{"formula": "Ti2SnN3Br", "sg": "P4/mmm", "xc": "PET-OMat-S (machine-learned potential)", "lowest ω_opt(Γ) (< 0 if imaginary) [cm⁻¹]": 60.02}
{"formula": "Ba2Mg", "sg": "I4/mcm", "case": "neutral magnesium vacancy (VMg), 24-atom cell", "xc": "RPBE", "electronic density of states near the Fermi level (within about 0.4 eV) [states/eV per atom]": 1.278}